Computed values

* rhombohedral Cd3VCl8 (space group R-3m, no. 166): r²SCAN+U+rVV10 calculated 1L band gap 2.79 eV, calculated smallest direct gap of the isolated layer 2.83 eV